| compound | symmetry | case | method | N(E) within ~0.4 eV of E$_{F}$ [states/eV per atom] |
|---|---|---|---|---|
| Al$_{5}$Co$_{2}$Ni$_{2}$Pt | P4mm | neutral Al vacancy defect (next to 5 Al, 4 Co and 4 Pt), calculated in a cell of 40 atoms | r2SCAN | 0.395 |
| AlB2-type ytterbium diboride | - | neutral He interstitial defect, calculated in a cell of 54 atoms | HSE06 | 0.220 |